{"compound": "FeB (iron monoboride)", "space_group": "Cmcm", "system": "(001) face, slab thickness = 7.4 Å", "method": "PBEsol", "N(E) within ~0.2 eV of EF [states/eV per atom]": 0.801, "spin polarisation of the electronic states near the Fermi level [%]": -62.06, "maximum site-projected spin moment [μ_B]": 1.672}
{"compound": "In3Te4", "space_group": "R-3m", "system": "sheet, 2 layers", "method": "LDA", "N(E) within ~0.2 eV of EF [states/eV per atom]": 0.212}
{"compound": "VN (vanadium nitride)", "space_group": "P63mc", "system": "(11-20) face, slab thickness = 7.4 Å", "method": "PBE", "N(E) within ~0.2 eV of EF [states/eV per atom]": 0.687}
{"compound": "β1-NiZn", "system": "(110) face, slab thickness = 9.4 Å", "method": "LDA", "N(E) within ~0.2 eV of EF [states/eV per atom]": 0.482}
{"compound": "B20 RhGe", "space_group": "P213", "system": "(001) surface, 9.7 Å film", "method": "PBE", "N(E) within ~0.2 eV of EF [states/eV per atom]": 0.542}
{"compound": "MoRu", "space_group": "P-6m2", "system": "(11-20) face, slab thickness = 8.2 Å", "method": "PBE", "N(E) within ~0.2 eV of EF [states/eV per atom]": 1.012}
{"compound": "TbLaTe6", "space_group": "Amm2", "method": "r2SCAN", "remark": "not the ground state", "N(E) within ~0.2 eV of EF [states/eV per atom]": 0.234, "spin polarisation of the electronic states near the Fermi level [%]": -12.06, "maximum site-projected spin moment [μ_B]": 5.965}
{"compound": "Ti2AgCu", "space_group": "P4mm", "method": "PBEsol", "N(E) within ~0.2 eV of EF [states/eV per atom]": 0.579, "mean Fermi speed [10⁵ m/s]": 3.850, "Voigt–Reuss–Hill shear modulus [GPa]": 61.74, "Young's modulus (Voigt–Reuss–Hill average) [GPa]": 161.4, "elastic modulus C11 [GPa]": 188.0, "elastic modulus C12 [GPa]": 112.6}